| Crystal | Symmetry | Method | Result |
|---|---|---|---|
| SiBrCl2 | C2/m | r2SCAN+D4 | D_calc 2.40 g cm⁻³; energy relative to the most stable decomposition products 23 meV atom⁻¹ |
| Ca1 Fe1 Ge1 | P4/nmm | r2SCAN+rVV10 | ΔH_f -0.4 eV/atom |
| Co1 Ni1 O5 P1 | C2/c | r2SCAN+U | cell volume per atom 11 Å³/atom |
| Na1 Pd1 Pt1 Zn3 | P6̄m2 | r2SCAN | shear modulus 40 GPa; E 105 GPa |